DFT results

Within HISS, the potassium bismuth telluride KBiTe2 (No. 166) is found to have a theoretical band gap of 1.78 eV.
Within r2SCAN+D3(BJ), a free-standing 2D crystal of AlPSe3 (No. 146) (4 layers) (remark: doubtful: the gap is so narrow that the bands may be crossed or inverted) is found to have a theoretical band gap of 0.02 eV.
Within HSE06, YCuC (P42/mmc) is found to have a theoretical band gap of 0.00 eV.
Within HSE12, ordered PdIn0.75Al0.25 (No. 123) is found to have a theoretical band gap of 0.00 eV.
Within PBEsol+D3(BJ), a (100) slab of cesium thallium antimonide Cs2TlSb (No. 44) (13.8 Å film) is found to have a theoretical band gap of 0.52 eV.
Within HSE06, Rh3Cu intermetallic (No. 187) is found to have a theoretical band gap of 0.00 eV.
Within HSE06, MgPdGa intermetallic (No. 107) is found to have a theoretical band gap of 0.00 eV.
Within HSE06, a (110)-oriented slab of Pt3Ag7 intermetallic (about 9 Å thick ({111} on the underlying cubic axes)) is found to have a theoretical band gap of 0.00 eV.